Simulation summary

Task: estimate the r²SCAN result for C on Si's site with added H near the interface of nitrided SiO2 on the polar faces of 4H-SiC (3.2 Å into the 4H-SiC from interface 1, the Si face, (0001), of 4H-SiC against nitrided SiO2) (remark: one site in one model; the passivant doesn't stay bonded at the defect; the same calculation in HSE06 missed its lab check).
Answer: (+1/0) charge transition level above the VBM of 4H-SiC 1.18 eV and (0/-1) charge transition level above the VBM of 4H-SiC 1.59 eV

Q: What does r²SCAN give for a near-interface O vacancy in Al<sub>2</sub>O<sub>3</sub>/4H-SiC(0001) (0.8 Å into the amorphous Al2O3 from interface 1, the Si face, (0001), of 4H-SiC against Al2O3) (remark: one site in one model; a metastable level in HSE06; the glass itself may hold the carrier; includes a wider rearrangement of the stack; the same calculation in HSE06 missed its lab check)?
A: The (-1/-2) charge transition level above the VBM of 4H-SiC is 2.08 eV.